Zr₃ZnN (130) [No. 63] by r2SCAN → E_surf 1.8 J m⁻²
MgZr₈ (001) [No. 139] by r2SCAN → E_surf 1.5 J m⁻²
Y₂GeAs (111) [No. 63] by r2SCAN → E_surf 0.8 J m⁻²
PdIrO₄ (10-1) [No. 10] by r2SCAN → E_surf 0.9 J m⁻²
As₂Te₂S (102) [No. 12] by r²SCAN+rVV10 → E_surf 0.2 J m⁻²
rock salt-derived Mg₂NbN₃ (131) [No. 12] by r2SCAN → E_surf 1.2 J m⁻²
Ge₂ON₂ (010) [No. 36] by r2SCAN (remark: may be polar) → E_surf 1.7 J m⁻²
Hf₂Zn (103) [No. 139] by r2SCAN → E_surf 1.9 J m⁻²
Cu₂ZnSiTe₄ (001) [No. 121], another cut by r²SCAN+rVV10 (remark: may be polar) → E_surf 1.1 J m⁻²
RhIr₄ (231) [No. 87] by r2SCAN → E_surf 2.8 J m⁻²
TiV₂O₄ (311) [No. 227] by r²SCAN+rVV10 (remark: may be polar) → E_surf 1.8 J m⁻²
NbW₂B₄ (015) [No. 71] by r2SCAN → E_surf 2.3 J m⁻²
Cd4ZnTe5 [I-4m2], (001) surface by r²SCAN+rVV10 → E_surf 0.5 J m⁻²
NaInSn₂ (011) [No. 19] by r2SCAN → E_surf 0.5 J m⁻²
ErPdP (210) [No. 62] by r2SCAN → E_surf 1.1 J m⁻²
La₂GeS (101) [No. 141] by r²SCAN+rVV10 → E_surf 1.0 J m⁻²
BaPtBi (11-22) [No. 187] by r²SCAN+rVV10 → E_surf 0.7 J m⁻²
Y2AgS [Cmcm], (111) surface by r2SCAN → E_surf 0.9 J m⁻²
ZrRh₂Cd (210) [No. 225] by r2SCAN → E_surf 2.0 J m⁻²
Cu₂NiTeO₆ (101) [No. 24] by r²SCAN+U → E_surf 1.0 J m⁻²
Ta2W [I4/mmm], (110) surface by r2SCAN → E_surf 2.9 J m⁻²
TaCuGa₂ (103) [No. 139] by r2SCAN → E_surf 0.8 J m⁻²
D022 HfAl₃ (112) by r2SCAN → E_surf 1.6 J m⁻²
Dy₂Cu₁₂Ga₅ (11-20) [No. 166] by r2SCAN → E_surf 1.3 J m⁻²
ErCu₂Ge₂ (112) [No. 139] by r2SCAN → E_surf 1.3 J m⁻²
Y₄HgSe₂ (023) [No. 63] by r²SCAN+rVV10 → E_surf 1.1 J m⁻²
SrWO₄ (001) [No. 14] by r²SCAN+rVV10 → E_surf 0.6 J m⁻²
Pt2Mo-type MoNi2 [Immm], (110) surface, no spin by r2SCAN → E_surf 2.5 J m⁻²
NbTe5 [Cmcm], (021) surface by r²SCAN+rVV10 → E_surf 0.3 J m⁻²
Sc2GaGe [Amm2], (001) surface by r2SCAN → E_surf 1.1 J m⁻²
Cu₂CdIn₂Se₅ (20-1) [No. 8] by r2SCAN → E_surf 0.5 J m⁻²
CsYI4 [C2/c], (110) surface by r²SCAN+rVV10 → E_surf 0.0 J m⁻²